compound	space group	functional	enthalpy of formation [eV atom⁻¹]
MgRhGa intermetallic	I4mm	r2SCAN meta-GGA	-0.5
Y4IrIn intermetallic	F-43m	r2SCAN meta-GGA	-0.7
SrCoIrAs2	I-4m2	r2SCAN meta-GGA	-0.6
RbK2Na3Br6 (rubidium potassium sodium bromide)	C2/m	r²SCAN+rVV10	-1.9
FeBe4Si (iron beryllium silicide)	F-43m	r2SCAN meta-GGA	-0.2
Sc6RuIn2 intermetallic	P-62m	r2SCAN meta-GGA	-0.4
Ba2GdPaO6 (barium gadolinium protactinium oxide)	Fm-3m	r2SCAN meta-GGA	-3.6
Sr2Mg3Au6 intermetallic	R-3c	r2SCAN meta-GGA	-0.7
K2Sn(OH)6	R-3	r2SCAN meta-GGA	-1.5
Ba2RuPtGa6 intermetallic	R-3m	r2SCAN meta-GGA	-0.6
NaFeCoAs2 (sodium iron cobalt arsenide)	I-4m2	r2SCAN meta-GGA	-0.3
NiRuAs6 (nickel ruthenium arsenide)	C2/m	r2SCAN meta-GGA	-0.3